Simulation summary

A Zn atom (bonded to 4 O at 1.87 to 2.07 Å) in amorphous ternary oxide containing gallium and zinc in a mole ratio of 1 to 5 (quenched, defect-free, sample ID 6) was studied in r²SCAN with semicore states (remark: such values missed their lab check; a learned potential made the glass; the sign means little, as η is near 1), where its quadrupole coupling C_Q of ⁶⁷Zn equals -23.2 MHz.

Within optB88-vdW//rev-vdW-DF2, the reaction MoH2Cp2(g) + 9 O2(g) → Mo(s) + 8 CO2(g) + 2 CO(g) + 6 H2(g) (remark: this method missed its lab check, putting depositions too far uphill) is found to have an electronic reaction energy of -34.47 eV, a reaction free energy with each gas at 1 bar (200 °C) of -38.75 eV, a reaction free energy with each gas at 1 bar (300 °C) of -39.48 eV and a reaction free energy with each gas at 1 bar (400 °C) of -40.23 eV.

Within PBEsol on HSE06 geometries, a complex of Zn substituting for Al and Zr substituting for Al in wurtzite aluminum nitride (charge +1, spin 1/2, about Cs symmetry, nucleus: N with 3 Al at 1.85 to 1.88 Å and 1 Zn at 1.96 Å, 3.3 Å from the atom with the most spin, mean of 2 alike) is found to have an isotropic ¹⁴N hyperfine coupling a of 1.55 MHz, an axial ¹⁴N hyperfine coupling b (A∥ = a + 2b) of 3.19 MHz, a quadrupole coupling eQVzz/h of ¹⁴N of 1.07 MHz and a net spin on the atom (in its Voronoi cell) of 0.063 electrons.

SiH₂I₂(ads) → SiHI₂(ads) + H(ads) on Si-terminated RhSi(011), MnP structure with axes b < a < c, at an F precoverage of 10.1 nm⁻² (supercell area of 1.58 nm²) was studied in harmonic transition-state theory on optB88-vdW//rev-vdW-DF2 (remark: the same calculation in rev-vdW-DF2 missed its lab check on clean surfaces' barriers; the surface itself rearranges; the layer rearranges into a lower form than its reference; the layer has a lower arrangement that the search missed; the barrier may be too high, as the path starts above the reactants' lowest state; counts from the reactant's rearranged layer; the top may be too high, as its layer is in a higher form than the reactant's; may include a further rebuilding of the surface), where its log10 of the forward rate constant in s⁻¹ (200 °C) equals -9.4, its log10 of the forward rate constant in s⁻¹ (300 °C) equals -5.6 and its log10 of the forward rate constant in s⁻¹ (400 °C) equals -2.9.

Within DD-PBE0, Cl on O's site in amorphous In-Ga-Zn oxide (In:Ga:Zn = 1:1:2) (Fermi level at the conduction band minimum, against ½Cl2 and ½O2) (remark: a learned potential made the glass; not checked against measurements) is found to have a standard deviation over sites of the formation energy (charge +1) of 0.49 eV.

Within r²SCAN+rVV10, an enolic acetylacetone molecule adsorbed on a clean GaP(110) slab (0.80 intact molecules per nm²) (remark: this method missed its lab check) is found to have an adsorption energy (negative if bound) of -1.16 eV.

the gas-phase protolysis WOF4 + CH3CH2OH → WO(CH3CH2O)F3 + HF was studied in PW6B95-D3(BJ)//ωB97X-D3(BJ) (remark: the same calculation in ωB97M-V missed its lab check on transition metals' reaction enthalpies), where its reaction enthalpy at 298 K equals -3.9 kJ/mol.

the reaction Ti(N(CH3)2)4(g) + 2 SiH3CH3(g) → TiSi2(s) + 2 HN(CH3)2(g) + 2 CH3NCH2(g) + 2 H2(g) + 2 CH4(g) was studied in ωB97M(2) with measured sublimation enthalpies and rev-vdW-DF2's formation energy of the solid (remark: the same calculation in ωB97M-V missed its lab check), where its reaction enthalpy at 298 K equals 1.19 eV.

A complex of Zr substituting for Y and an O monovacancy in cubic yttrium oxide (charge 0, spin 1/2, on the Y site with 6 O at a mean 2.28 Å, about C1 symmetry, nucleus: Y with 5 O at 2.22 to 2.35 Å, 3.76 Å from the atom with the most spin) was studied in HSE06 (remark: the isotropic part lacks core polarization), where its isotropic ⁸⁹Y hyperfine coupling a equals -16.3 MHz and its axial ⁸⁹Y hyperfine coupling b (A∥ = a + 2b) equals -1.70 MHz.

the reaction MoBr4(g) + 3 SiH3CH3(g) → MoSi2(s) + SiBr4(g) + 3 H2(g) + 3 CH4(g) was studied in ωB97M(2) with measured sublimation enthalpies and rev-vdW-DF2's formation energy of the solid (remark: the same calculation in ωB97M-V missed its lab check), where its reaction enthalpy at 298 K equals -5.22 eV.

Within ωB97X-D3(BJ), the gas-phase protolysis Nb((CH3)3CN)(N(CH3)2)3 + CH3OH → Nb((CH3)3CN)(N(CH3)2)2(CH3O) + HN(CH3)2 is found to have a reaction entropy at 298 K and 1 bar of 20.3 J/(mol K) and a zero-point contribution to the reaction enthalpy of 2.8 kJ/mol.

Within ωB97X-D3(BJ), the product complex (PC) for the ligand exchange SnCl₂(g) + BBr₃(g) → SnBrCl(g) + BBr₂Cl(g) (singlet spin state) is found to have a B-Cl distance (bond that the reaction forms) of 1.80 Å and a B-Cl Mayer bond order (bond that the reaction forms) of 1.24.

Within r²SCAN on HSE06 geometries, a complex of C substituting for O and Hf substituting for Zr in baddeleyite (zirconia) (charge +3, spin 1/2, on the O site with 3 Zr at a mean 2.09 Å, about C1 symmetry, nucleus: Hf with 6 O at 2.03 to 2.30 Å and 1 C at 2.46 Å, part of the defect, 2.46 Å from the atom with the most spin) (remark: the isotropic part lacks core polarization) is found to have an isotropic ¹⁷⁷Hf hyperfine coupling a of 57.2 MHz and an axial ¹⁷⁷Hf hyperfine coupling b (A∥ = a + 2b) of 6.11 MHz.

Si₂H₆* → SiH₃SiH₂* + H* on Cl-precovered Ni/Si-terminated NiSi(111) (6.9 Cl/nm²) (supercell area of 1.16 nm²) was studied in harmonic transition-state theory on r²SCAN+rVV10//rev-vdW-DF2 (remark: the same calculation in rev-vdW-DF2 missed its lab check on clean surfaces' barriers; the layer rearranges into a higher form than its reference, and a lower one may exist; the surface itself rearranges), where its log10 of the backward rate constant in s⁻¹ (300 °C, per site at unit coverages) equals 9.8.

The reaction 1/2 Cl2(g) → Cl(surface) on initially bare Rh(100), after adsorbing 10.5 Cl per nm² (1.15 nm² cell) was studied in r²SCAN+rVV10 (remark: this method missed its lab check; its electronic state is in doubt; r2SCAN+rVV10's magnetism here may be an artefact), where its mean reaction energy (from zero up to this coverage) equals -2.04 eV and its mean reaction energy (from 7.0 per nm² up to this coverage) equals -1.18 eV.

A surface Ti atom (bonded to 4 O, and to 2 F of the adsorbate; 0.8 Å below the adsorbate-free surface's top heavy atom) beside reacted NF3 (split into NO (with O from the slab, with no bond to the surface) and 3 × F (on Ti)) on bare anatase TiO2(101) (coverage 0.86 per nm²) was studied in r²SCAN ΔSCF on r²SCAN+rVV10 geometries (remark: its lab check passed, but had no case like this; its calibration, in a metal, may not carry over; other products may be lower; less sure for a transition metal in a compound), where its core-level Ti 2p3/2 binding energy (from the vacuum level of the adsorbate-free surface, calibrated to one measured line) equals 463.85 eV.

a single Al adatom on 1.5% biaxially tensile-strained Cu(110) was studied in transition-state theory on RPBE with r²SCAN+rVV10's prefactor (remark: not checked against measurements; the prefactor is assumed, and may be tenfold off; only a scale, as the barrier is under 3 kT), where its rate per path of exchange with a surface atom (400 °C) equals 1.7e+11 s⁻¹.

one lead atom on free-standing monolayer 1H-WS₂ with oxygen in place of one sulfur of the upper face (adsorption site on approach from below) was studied in r²SCAN+rVV10 (remark: this method missed its lab check), where its height above the sheet's mid-plane equals -4.31 Å.

Within HSE06, Be substituting for Al in Ga₇AlAs₈ (gallium aluminum arsenide) (F4̄3m) (atomically ordered alloy, each species in equilibrium with its pure elemental phase) (remark: not checked against measurements) is found to have a formation energy with Fermi level in mid gap of 0.65 eV, a most stable charge with Fermi level in mid gap of -1 e and a formation energy with Fermi level at valence band top (charge -1) of 1.39 eV.

Cu(acac)2 + BCl₃ → Cu(acac)Cl + BCl₂OC(CH₃)(CHC(CH₃)(O)) (gas phase) (acac: acetylacetonate) was studied in ωB97X-D3(BJ), where its reaction entropy at 298 K and 1 bar equals 15.4 J/(mol K) and its zero-point contribution to the reaction enthalpy equals 4.2 kJ/mol.

One impact of a neutral 50 eV Ar atom on Si₃N₄(0001) (β phase, OH coverage: 6.0 nm⁻², NH coverage: 6.0 nm⁻²) (incident along the normal, on a line that passes 1.51 Å from H 1.1 Å above the top and 0.44 Å from H 0.5 Å above the top, slab temperature 0 K, depth below the host's uppermost atom (above it counts as negative)) was studied in r²SCAN molecular dynamics (remark: one trajectory, not a mean), where its gain in potential energy (at 323.1 fs) equals 12.98 eV.

Within r2SCAN, a regular Si-Si bond with added 2 H near the interface of SiO2 on relaxed Si0.5Ge0.5(001) (depth in Si₀.₅Ge₀.₅ = 0.7 Å, relative to interface 2) (remark: one site in one model; shallow levels aren't counted) is found to have a stable charge across the gap of Si0.5Ge0.5 of 0.00 e.

Within r²SCAN+rVV10//rev-vdW-DF2, the reaction Al(N(CH3)2)3Cl* → Al(N(CH3)2)2Cl* + N(CH3)2* on Al/Cu-terminated η2-CuAl(001) (axes b < c < a) (remark: the same calculation in rev-vdW-DF2 missed its lab check; DFT didn't follow the whole path) is found to have an activation barrier from the adsorbed reactant of 0.98 eV.

Within PBEsol on r²SCAN geometries, an Li atom occupying an Ni site in amorphous Ni₅₅W₄₅ (averaged over sites) (remark: not checked against measurements; a learned potential made the glass; only 1 site gave a value; sites were chosen for an easy hop of the host's atom) is found to have a binding energy to a neighbouring Ni vacancy (positive if they attract) of -0.36 eV.